Within r²SCAN-D4//ωB97X-D3(BJ), CO(OH)₂ → C(OH)₂ + O (gas phase) (parent molecule: carbonic acid) (remark: not checked against measurements) is found to have a dissociation energy at 0 K of 6.90 eV. PHCl → PH + Cl (gas phase) was studied in CCSD(T)//ωB97X-D3(BJ) (remark: not checked against measurements), where its dissociation energy at 0 K equals 3.22 eV.